We ran HSE06 on Si(N)–O(N) in β-Si₃N₄ (most favourable atomic arrangement for each defect charge) (remark: the supercell may bias an open shell's anisotropy; it may have changed its form; not checked against measurements) and found that its transition level above the valence band top at -2% biaxial strain in the (001) plane (-1/-2) is 4.714 eV. When O(N)–C(N) in wurtzite AlN [P6₃mc] (most favourable atomic arrangement for each defect charge) is calculated with HSE06 (remark: the pair may not be bound; it may have changed its form; not checked against measurements), the transition level above the valence band top at -2% biaxial strain in the (001) plane (+2/+1) is 0.307 eV. We ran HSE06 on F on C's site next to P on Si's site in 4H-SiC [P63mc] (in its lowest form at each charge) (remark: it may have changed its form; not checked against measurements) and found that its transition level above the valence band top at -2% biaxial strain in the (001) plane (+2/+1) is 1.954 eV.